{"formula": "HfSi2", "sg": "P6_222", "xc": "RPA@r2SCAN", "energy of formation [eV per atom]": -0.40}
{"formula": "Ti3MoWAl", "sg": "I4/mmm", "xc": "optB86b-vdW", "energy of formation [eV per atom]": -0.20}